Calculated properties

Hf$_4$GaP in No. 97 was studied in SevenNet-0 (machine-learned potential), where its lowest optical phonon at the zone centre (negative if imaginary) equals 68.30 cm⁻¹.
InAlPSb in No. 156 (in the InAlAsSb lattice) was studied in r²SCAN+SOC (remark: doubtful: the gap is so narrow that the bands may be crossed or inverted), where its calculated band gap equals 0.10 eV.
SnGe$_3$O$_8$ in No. 12 was studied in DFT-HSE06, where its calculated smallest direct gap equals 3.332 eV.
Nb$_2$TiAlC$_2$ in No. 186 was studied in DFT-PBEsol, where its resistivity at 300 K equals 23.7 μΩ cm.